Calculations on a Zn-on-In substitution (site 7 of 8) in monoclinic In8Te3Se3S2 [#6] (1 in 16) with r²SCAN+D3(BJ) yield a lattice parameter a of 7.085 Å, a lattice parameter b of 4.102 Å, a lattice parameter c of 16.92 Å, an avg. dopant–NN distance (4 neighbors) of 2.509 Å and a change in cell volume per atom of -2.233 %.

Calculations on the (010) face of monoclinic Ag2Ba4N [#11] (11.5 Å film) with r²SCAN+SOC (remark: doubtful: the cells may differ in a second way, such as a distortion that only some of them made, so their differences needn't come from the stated change) yield a DOS within ~0.2 eV of EF of 0.840 states/eV per atom.

With DFT-r2SCAN, we obtain for the (100) face of tetragonal MgRb2Cl2Br2 [#139] (5.0 Å film) a surface energy γ of 0.20 J m-2.

Calculations on a neutral O vacancy defect (site 8 of 9) in monoclinic NbTiO4 [#8] (36-atom cell) with DFT-HSE06 (remark: doubtful: the run may have ended in a false, metastable or unconverged electronic or spin state) yield a DOS within ~0.4 eV of EF of 0.182 states/eV per atom.

With optB88-vdW, we obtain for a neutral Lu vacancy defect in cubic AgLuCs2Cl6 [#225] (40-atom cell, from the pure elements) (remark: doubtful: it includes the strain energy of another functional's geometry) a formation energy E_f of 9.67 eV.

Calculations on the (11-20) surface of SrHOI [P63mc] (6.3 Å film) with DFT-r2SCAN yield a surface energy γ of 0.34 J m-2.

With DFT-HSE06, we obtain for triclinic V2Ta2C3 [#2] a DOS within ~0.4 eV of EF of 0.363 states/eV per atom.

Calculations on the (010) face of monoclinic SnSi6C [#8] (9.1 Å film) with TM yield a work function of 4.69 eV.